Computed values

Task: estimate the PBE result for TaNb2W4Al (space group P4/mmm) (+1.2% biaxial strain in the (110) plane).
Answer: cell volume per atom 17.0 Å³ per atom

Q: What does MACE-MPA-0 (machine-learned potential) give for the indium gallium aluminum nitride InGaAl3N5 (space group R3m, No. 160)?
A: The cell volume per atom is 11.8 Å³ per atom.